Calculated properties

[HSE] 4H-SiC, Ti_Si defect, substitutional site 2a, coordination number 4 with C ligands, mean bond length at the site 1.88 Å: r_min(Ti–C), charge state q = -1 = 2.02 Å, off-center displacement of Ti (charge state -1) = 0.12 Å
[r²SCAN] C in Fd-3m, Ti on C's site: r_min(Ti–C), charge state q = +1 = 1.80 Å, off-center displacement of Ti (charge state +1) = 0.47 Å, r_min(Ti–C), charge state q = 0 = 1.78 Å, off-center displacement of Ti (charge state 0) = 0.49 Å